Calculated properties

Formula & Space group & System & Functional & Surface formation energy [J/m2] \\
\hline
TaNiB & Cmcm & (001) surface, 9.1 Å film & DFT (r2SCAN) & 3.3 \\